{"compound": "BaSrPtZn", "space_group": "Amm2", "method": "DFT-r2SCAN", "shear modulus [GPa]": 15, "Young's modulus [GPa]": 39}
{"compound": "Hf1 N2 Y2", "space_group": "No. 71", "method": "the Boltzmann equation for a metal (on r2SCAN's electron-phonon coupling, with PBEsol's spin-orbit correction)", "mean free path of electrons at 300 K in r2SCAN, with any correction for spin-orbit coupling [nm]": 4.6, "phonon-limited resistivity at 300 K in r2SCAN, with any correction for spin-orbit coupling [μΩ cm]": 31.39, "resistivity at 300 K of a square wire 8 nm wide in r2SCAN, with any correction for spin-orbit coupling [μΩ cm]": 34.1, "Drude lifetime of the electrons at 300 K in r2SCAN, with any correction for spin-orbit coupling [fs]": 8.4, "ratio of the highest to the lowest resistivity by direction in r2SCAN, with any correction for spin-orbit coupling": 1.54, "phonon-limited resistivity at 300 K along the best direction in r2SCAN, with any correction for spin-orbit coupling [μΩ cm]": 26.09}
{"compound": "CdGaAsS", "space_group": "R3m", "method": "r2SCAN+rVV10", "net magnetic moment [μB per atom]": 0.00}
{"compound": "Ca3MoO6", "space_group": "R-3", "method": "DFT-HSE06", "calculated least direct gap [eV]": 4.11, "calculated band gap with spin-orbit coupling [eV]": 4.10, "density [g/cm³]": 3.76, "energy above competing phases [meV/atom]": -6}